Computed values

We ran r2SCAN on Sr4Al6O12(SO4) (#217) (remark: has imaginary modes) and found that its ε∞ is 2.45, its index of refraction (n) is 1.56, its birefringence is 0.000, its reflectance in the transparent region below the gap is 0.048, its electronic polarisability is 33.3 Å³ per formula unit and its highest longitudinal-optic (LO) polar mode frequency is 1155 cm-1.

When Rb3(B12H12)I (R-3m) is calculated with r2SCAN, the ε∞ is 2.89, the ε_ionic is 4.01, the index of refraction (n) is 1.70, the birefringence is 0.005, the reflectance in the transparent region below the gap is 0.067 and the electronic polarisability is 33.1 Å³ per formula unit.